crystal; method; result
SiGe alloy (Ge fraction: 5%, dopant: B, doping level: 10^16.1/cm³, growth temperature: 700 °C); VASP (PBEsol); "log₁₀ of the free-hole density nh in cm⁻³ 16.42; solute supersaturation Δμ -0.688 eV"
gallium-doped germanium grown at 800 °C with a dopant concentration of 10^20.22 cm⁻³; our DFT code (r2SCAN); "log₁₀ of the free-hole density nh in cm⁻³ 20.22; decimal logarithm of the solubility in atoms per cubic centimetre 20.88; solute supersaturation Δμ -0.531 eV"